DFT results

Si2N3H3F2 (space group Fdd2) / HSE06 / computed band gap: 6.2 eV